DFT results

Reacted 1,3-dimethylimidazol-2-ylidene (turned into C5H9N2 (with H from the slab, with no bond to the surface)) on TiN(111) slab capped by a complete O plane in place of the next N plane, with one O–H bond per three capping O atoms (coverage 1.08 per nm²) was studied in r²SCAN on r²SCAN+rVV10 geometries (remark: an idealized termination; other products may be lower), where its work function with the adsorbate equals 1.60 eV.

the aqueous conversion of [Cd(HO2)(H2O)5]⁺ (octahedral, singlet, ligand bound by 1 O, protonated at O) to [Cd(HO2)(H2O)4]⁺ (trigonal bipyramidal, singlet, ligand bound by 1 O, protonated at O) (balanced by liquid water; ligand, in any protonation state: peroxide) was studied in LC-ωPBE-D3(BJ)/SMD//B3LYP-D4 with no outer waters (remark: not checked against measurements; a structure keeps a stray imaginary mode), where its standard Gibbs energy change at 25 °C equals 1.8 kJ/mol.